Computed values

When SbSO (I4/mmm) (ε_[110] = -1%, uniaxial) is calculated with AM05, the volume is 17.4 Å^3/atom.